formula; symmetry; system; method; remark; result; measured
cubic WO3; -; at 10 GPa; DFT-r2SCAN; doubtful; directional harmonic mean hole mass ⟨1/mh*⟩⁻¹ 1.606 m_e; -
rhombohedral CaAgTeBr; No. 166; -; r2SCAN+D3(BJ); -; directional harmonic mean hole mass ⟨1/mh*⟩⁻¹ 0.562 m_e; -
tetragonal BeCd3S4; No. 121; -; DFT (LDA); -; directional harmonic mean hole mass ⟨1/mh*⟩⁻¹ 0.343 m_e; -
monoclinic C6H2Cl2O4; No. 14; at 3 GPa; r2SCAN+D3(BJ); -; directional harmonic mean hole mass ⟨1/mh*⟩⁻¹ 2.314 m_e; -
rhombohedral Ba2BiI; No. 166; -; SCAN+rVV10; -; directional harmonic mean hole mass ⟨1/mh*⟩⁻¹ 0.554 m_e; -
rhombohedral LuGaB2O6; No. 148; +3% biaxial strain in the (0001) plane; rSCAN; -; directional harmonic mean hole mass ⟨1/mh*⟩⁻¹ 2.162 m_e; -
Ruddlesden–Popper K3Cd2F7; -; -; DFT-PBEsol; doubtful; directional harmonic mean hole mass ⟨1/mh*⟩⁻¹ 1.255 m_e; -
CS2; P42/mnm; at 4 GPa; HSE06+D3; doubtful; directional harmonic mean hole mass ⟨1/mh*⟩⁻¹ 0.650 m_e; -
monoclinic Cu2SiSe3; No. 9; -1.6% biaxial strain in the (010) plane; DFT-PBEsol; -; "directional harmonic mean hole mass ⟨1/mh*⟩⁻¹ 0.159 m_e; strain energy per atom 4.416 meV per atom; avg. in-plane stress (+ = tension) -2.136 GPa"; -
tetragonal LaTaN2O; No. 99; -; DFT-HSE06; doubtful; directional harmonic mean hole mass ⟨1/mh*⟩⁻¹ 0.902 m_e; -
post-perovskite CaPtO3; -; -; DFT-r2SCAN; doubtful; directional harmonic mean hole mass ⟨1/mh*⟩⁻¹ 1.998 m_e; -
La2NSeF; C2/m; -; DFT-PBEsol; doubtful; directional harmonic mean hole mass ⟨1/mh*⟩⁻¹ 1.545 m_e; -
AgSc4AlSe8; P-42m; -1.2% uniaxial strain along [100]; DFT-r2SCAN; -; "directional harmonic mean hole mass ⟨1/mh*⟩⁻¹ 1.159 m_e; strain energy per atom 0.238 meV per atom; uniaxial tensile stress (negative in compression) -0.198 GPa"; -
Mg2Hg5STe6; Cm; -; DFT-r2SCAN; doubtful: the gap is so narrow that the bands may be inverted; directional harmonic mean hole mass ⟨1/mh*⟩⁻¹ 0.093 m_e; -
trigonal Hf2Zr2S7Se; No. 156; -1% uniaxial strain along [0001]; mTASK; -; directional harmonic mean hole mass ⟨1/mh*⟩⁻¹ 0.372 m_e; -
orthorhombic ZnSiN2; No. 33; -; GLLB-SC; -; directional harmonic mean hole mass ⟨1/mh*⟩⁻¹ 1.384 m_e; -
orthorhombic BaPb3O4; No. 65; -; r2SCAN+rVV10; doubtful; directional harmonic mean hole mass ⟨1/mh*⟩⁻¹ 0.162 m_e; -
monoclinic C5FeS5; No. 15; -; r2SCAN+rVV10; -; directional harmonic mean hole mass ⟨1/mh*⟩⁻¹ 2.015 m_e; -
Al4BNP4; R3m; -; DFT-r2SCAN; -; directional harmonic mean hole mass ⟨1/mh*⟩⁻¹ 0.427 m_e; -
orthorhombic Sc2O3; No. 61; +3.6% biaxial strain in the (100) plane; DFT-r2SCAN; -; "directional harmonic mean hole mass ⟨1/mh*⟩⁻¹ 1.385 m_e; avg. in-plane stress (+ = tension) 10.04 GPa"; -
HfTiS4; I-4; -; GLLB-SC; -; directional harmonic mean hole mass ⟨1/mh*⟩⁻¹ 2.074 m_e; -
orthorhombic Cs2PbTe2; No. 72; -; DFT-r2SCAN; doubtful; directional harmonic mean hole mass ⟨1/mh*⟩⁻¹ 1.054 m_e; -
LiBi4Nb3O14; C2/c; +3% shear strain between [001] and [010]; DFT-r2SCAN; -; "directional harmonic mean hole mass ⟨1/mh*⟩⁻¹ 1.291 m_e; strain energy per atom 2.074 meV per atom; shearing stress (τ) 1.619 GPa"; -
orthorhombic Au2Ga2Se3S; No. 42; -; DFT-r2SCAN; -; directional harmonic mean hole mass ⟨1/mh*⟩⁻¹ 0.570 m_e; -
orthorhombic Lu2SSe2; No. 71; -; DFT-PBEsol; -; directional harmonic mean hole mass ⟨1/mh*⟩⁻¹ 0.327 m_e; -
tetragonal K2TeAt6; No. 87; -; OFR2; -; directional harmonic mean hole mass ⟨1/mh*⟩⁻¹ 0.671 m_e; -
15R-SiC; R3m; +1.5% shear strain between [11-20] and [1-100]; r2SCAN+D4; -; directional harmonic mean hole mass ⟨1/mh*⟩⁻¹ 0.682 m_e; unstrained SiC (phase not stated): hole mass 1 m_e (mean value)
orthorhombic SiSe2; No. 20; -; AM05; doubtful; directional harmonic mean hole mass ⟨1/mh*⟩⁻¹ 2.490 m_e; -
Pb2Ti4O9F2; C2/m; +2% biaxial strain in the (010) plane, other dimensions held; DFT-r2SCAN; doubtful; directional harmonic mean hole mass ⟨1/mh*⟩⁻¹ 3.061 m_e; -
rhombohedral CdAl4Sb4O; No. 160; -; DFT-r2SCAN; doubtful: the gap is so narrow that the bands may be inverted; directional harmonic mean hole mass ⟨1/mh*⟩⁻¹ 0.194 m_e; -
BeCl2; Ibam; on the lattice of BeBr2; LDA+SOC; -; directional harmonic mean hole mass ⟨1/mh*⟩⁻¹ 3.433 m_e; -
cubic Na2Se; No. 224; on the lattice of Ag2Se; TM; -; directional harmonic mean hole mass ⟨1/mh*⟩⁻¹ 0.789 m_e; -